Calculated properties

When ordered LaTe$_{0.25}$Se$_{0.5}$S$_{1.25}$ (P1) is calculated with GAM, the energy of mixing from La4Se3S5 and La4Te3S5 in the P1 structure is 19.15 meV/atom.